First-principles data

Q: What does HSE06 ΔSCF on r2SCAN+rVV10 geometries give for an O atom (bonded to C, and to Hf of the surface) of intact adsorbed CF3COOH on hydroxylated m-HfO2(-111) with terminal and bridging OH coverages of 2.3 and 2.3 nm⁻² (adsorbed at an areal density of 0.76/nm²) (remark: not checked against measurements; at best metastable, as a reacted form is lower; a bond of the surface opens)?
A: The core-level O 1s binding-energy shift (relative to O bonded to C in gaseous CF3COOH) is -3.20 eV.

Task: estimate the DFT-r2SCAN result for an O atom (bonded to 2 Ga and 1 Zn; 3.25 Å from the defect) at interstitial H (charge -1; as a hydroxyl; nearest metals Zn at 2.4 Å, Ga at 2.4 Å, Ga at 2.5 Å, In at 2.7 Å and Zn at 2.7 Å) in amorphous InGaZnO4 (cooled at 270 K/ps) (remark: such values missed their lab check; a learned potential made the glass; the structure isn't a minimum in HSE06; it may ionize in a larger cell; metals trap two of the electrons, and in HSE06 such forms are almost never as stable as charge +1).
Answer: quadrupole coupling C_Q of ¹⁷O 5.20 MHz and field-gradient asymmetry η 0.77

Task: estimate the HSE06 ΔSCF on r2SCAN+rVV10 geometries result for a C atom (in C2H5; bonded to 3 H and C; one of 2 alike) of reacted AlEt3 (split into C2H5Al (on O) and 2 × C2H5 (on Al)) on bare α-Al2O3(0001) (coverage 0.73 per nm²) (remark: not checked against measurements; other products may be lower).
Answer: core-level C 1s binding-energy shift (relative to C bonded to 3 H and C in gaseous AlEt3) -1.65 eV

Q: What does RPBE//r2SCAN+rVV10 give for the etch step (*O)Si(OH)3 + H2O(g) → *OH + Si(OH)4(g) (H2O breaking the last Si-O back bond; once the site has reacted with 2 H2O) on amorphous SiO2 with 4.1 OH per nm² (at the Si that starts bonded to O at 1.62, O at 1.63, O at 1.63 and O at 1.63 Å, whose 1.63 Å bond breaks, 1.45 nm² cell) (remark: not checked against measurements; one patch of a glass that a learned potential made; one site of one small amorphous model; the surface is metastable, as it has a lower form)?
A: The adsorption energy before reaction (negative if bound) is -0.29 eV, the reaction energy (from the separated reactants to the separated products) is 0.09 eV, the reaction energy (from the separated reactants to the adsorbed products, before desorption) is 0.59 eV and the desorption energy of the gaseous product is -0.50 eV.